First-principles data

initially bare cubic TaN(100), then modified (added O: 7.8 per nm²), recoil ejection of O from the surface, kick along the outward normal to the O atom, which has 2 O-Ta bonds to the surface and is outermost, 0.77 nm² cell at 0 K
functional: r2SCAN molecular dynamics
remark: not checked against measurements; r2SCAN probably overstates the slab's magnetism
minimum recoil energy for ejection: 10.5 eV
threshold recoil energy divided by the unrelaxed removal energy: 1.11

AlN(0001), with NH2 on three in four of the top Al atoms and NH3 on the rest, then modified (NH2 replaced by Cl: 1.0 per nm²), recoil ejection of Cl from the surface, Cl recoil perpendicular to and away from the surface, site 0.22 Å below the outermost atom, 1 Cl–Al surface bond, cell area 1.00 nm², 0 K
functional: r2SCAN molecular dynamics
remark: not checked against measurements; it probably comes clear as an ion, and the cost of making it neutral is counted
minimum recoil energy for ejection: 6.73 eV
threshold recoil energy divided by the unrelaxed removal energy: 1.26

rearranged form of amorphous Al2O3 with OH, recoil ejection of H2O from the surface, kick along the outward normal to the group H2O as a whole, which has 1 O-Al bond to the surface and whose O lies 1.98 Å below the highest atom, 1.11 nm² cell at 0 K
functional: r2SCAN molecular dynamics
remark: not checked against measurements; may be off, as the trajectory didn't conserve energy well; a learned potential made the glass; the threshold for a recoil of one of its atoms alone could be quite different
minimum recoil energy for ejection: 1.92 eV
threshold recoil energy divided by the unrelaxed removal energy: 1.03

amorphous InGaZnO₄ after 3.4 per nm² O-to-2 Br replacements on the bare surface, recoil ejection of InBr from the surface, outward-normal kick to the whole InBr group, 3 In-O and 2 In-Br bonds to the surface, In 1.86 Å below the highest atom, 1.16 nm² cell, 0 K
functional: r2SCAN molecular dynamics
remark: not checked against measurements; it passes close to another atom; a learned potential made the glass; the threshold for a recoil of one of its atoms alone could be quite different
E_th for ejection of In as InBr₂: 8.65 eV

Si0.5Ge0.5(100)-(2×1), with one H on each dimer atom, then modified (H replaced by Cl: 4.9 per nm²), recoil ejection of Cl from the surface, kick along the outward normal to the Cl atom, which has 1 Cl-Ge bond to the surface and is outermost, 1.22 nm² cell at 0 K
functional: r2SCAN molecular dynamics
remark: not checked against measurements
minimum recoil energy for ejection: 3.92 eV
threshold recoil energy divided by the unrelaxed removal energy: 1.09

surface obtained by adding 9.1 S atoms per nm² to bare Cu(111), recoil ejection of S from the surface, S recoil perpendicular to and away from the surface, outermost site, 3 S–Cu surface bonds, cell area 0.66 nm², 0 K
functional: r2SCAN molecular dynamics
remark: this method missed its lab check on differences between elements' cohesive energies
minimum recoil energy for ejection: 6.70 eV
threshold recoil energy divided by the unrelaxed removal energy: 1.10

monolayer of MoS2, then modified (S replaced by F: 1.4 per nm²), recoil ejection of MoF from the surface, kick along the outward normal to the group MoF as a whole with ligands that it shared with its neighbours, which has 5 Mo-S and 2 F-Mo bonds to the surface and whose Mo lies 1.58 Å below the highest atom, 1.40 nm² cell at 0 K
functional: r2SCAN molecular dynamics
remark: not checked against measurements; it probably has to squeeze past another atom; the threshold for a recoil of one of its atoms alone could be quite different
minimum recoil energy for ejection: 15.3 eV
threshold recoil energy divided by the unrelaxed removal energy: 1.32

Si(110) with one Si-H bond per outermost atom, of which 0.8 per nm² are converted to Si-F, recoil ejection of SiF from the surface, center-of-mass impulse on SiF along the outward normal, with its Si atom 1.31 Å below the highest atom and 3 Si-Si bonds to the substrate, cell area 1.25 nm², T = 0 K
functional: r2SCAN molecular dynamics
remark: this method missed its lab check on differences between elements' cohesive energies; a weaker kick sends it skimming sideways, and might free it in the end; the threshold for a recoil of one of its atoms alone could be quite different
minimum recoil energy for ejection: 9.67 eV
threshold recoil energy divided by the unrelaxed removal energy: 1.46

surface obtained by adding 1.2 O atoms per nm² to bare W(110), recoil ejection of WO from the surface, kick along the outward normal to the group WO as a whole with ligands that it shared with its neighbours, which has 10 W-W and 2 O-W bonds to the surface and whose W lies 1.16 Å below the highest atom, 0.85 nm² cell at 0 K
functional: r2SCAN molecular dynamics
remark: this method missed its lab check on differences between elements' cohesive energies; the threshold for a recoil of one of its atoms alone could be quite different
threshold recoil energy (at which the W leaves as W): 11.3 eV

initially bare Al(110), then modified (added O: 13.3 per nm²), recoil ejection of O from the surface, kick along the outward normal to the O atom, which has 2 O-Al bonds to the surface and is outermost, 0.90 nm² cell at 0 K
functional: r2SCAN molecular dynamics
remark: this method missed its lab check on differences between elements' cohesive energies
minimum recoil energy for ejection: 10.4 eV
threshold recoil energy divided by the unrelaxed removal energy: 1.16

fluorinated bixbyite In2O3(111), with 10.1 F per nm², recoil ejection of InF from the surface, kick along the outward normal to the group InF as a whole with ligands that it shared with its neighbours, which has 2 In-O, 3 In-F and 1 F-In bonds to the surface and whose In lies 1.32 Å below the highest atom, 1.78 nm² cell at 0 K
functional: r2SCAN molecular dynamics
remark: not checked against measurements; it probably comes clear as an ion, and the cost of making it neutral is counted; the threshold for a recoil of one of its atoms alone could be quite different
E_th for ejection of In as InF₄: 11.7 eV

initially clean Ge(100)-p(2×2) (asymmetric dimers) with 0.8 HF/nm² added, recoil ejection of F from the surface, outermost F atom with 1 F-Ge bond to the surface, recoil along the outward surface normal, 1.28 nm² cell, 0 K
functional: r2SCAN molecular dynamics
remark: this method missed its lab check on differences between elements' cohesive energies; the fragment may still share charge with the slab where its flight was stopped
minimum recoil energy for ejection: 5.13 eV
threshold recoil energy divided by the unrelaxed removal energy: 1.05

cristobalite (α) SiO₂(101) holding 4.9 OCH₃ per nm², recoil ejection of SiO(CH3) from the surface, entire SiO(CH₃) fragment knocked perpendicularly away from the surface, initially held by 3 Si–O bonds with its Si atom 3.33 Å lower than the highest atom, lateral cell area 1.63 nm², 0 K
functional: r2SCAN molecular dynamics
remark: not checked against measurements; a weaker kick already tears the group apart; the threshold for a recoil of one of its atoms alone could be quite different
minimum recoil energy for ejection: 30.8 eV
threshold recoil energy divided by the unrelaxed removal energy: 1.93